Computed values

compound & symmetry & system & method & remark & result \\
\hline
Pd2Ga3 & P-3m1 & - & r²SCAN+rVV10 & doubtful: it includes the strain energy of another functional's geometry & ΔHf -0.5 eV atom⁻¹ \\
Mo₂NbZrSiGe & Pm, #6 & 1:1 superlattice & r²SCAN+D3(BJ)-ATM & - & ΔHf -0.6 eV atom⁻¹ \\
YCaSe₂ & P4/mmm, #123 & - & optB88-vdW & - & DOS within ~0.4 eV of EF 0.318 states/eV per atom \\
GaNi₂Ba & R3̄m, #166 & - & SevenNet-0 (machine-learned potential) & - & ΔHf -0.3 eV atom⁻¹ \\
Mn₂WCrTi₂ & P4mm, #99 & 1:1 superlattice & r²SCAN & - & crystal density 9.188 g cm⁻³; ⟨dNN⟩ 2.523 Å; cell length a 2.943 Å; unit cell dimension c 9.210 Å; avg. distance from W to its 14 NNs 2.799 Å; avg. distance from Cr to its 14 NNs 2.720 Å \\
zinc metastannate & - & 2D form, untwisted bilayer, O over a subsurface O site of the other layer & LDA & doubtful & electron work function 5.8 eV \\
ordered Sn₀.₅Ge₀.₅S & P2₁/c, #14 & 2:2 superlattice & rev-vdW-DF2 & - & average volume per atom 23 Å3/atom \\
MoNbAs₂ & Imm2, #44 & 1:1 superlattice & HSE06 & - & average volume per atom 16 Å3/atom \\
Ti₃Hf₃Te₄Se₂ & R32, #155 & 2:2 superlattice & mBEEF & doubtful: it includes the strain energy of another functional's geometry & ΔHf -0.8 eV atom⁻¹ \\
Ag₂SiTeSe₂ & Cmc2₁, #36 & - & r²SCAN & - & average volume per atom 27 Å3/atom \\
Al₄NiAg₂Co & Pmmm, #47 & - & PBEsol & - & DOS within ~0.4 eV of EF 0.375 states/eV per atom; spin polarization near the Fermi level -7.23 %; highest spin moment of any atom 0.317 Bohr magnetons; modulus of rigidity (Hill average) 55.32 GPa; Young's modulus (Voigt–Reuss–Hill average) 146.2 GPa; VRH Poisson's ratio 0.321 \\
CoScBC & Pmm2, #25 & 3:3 superlattice & r²SCAN & - & ΔHf -0.3 eV atom⁻¹ \\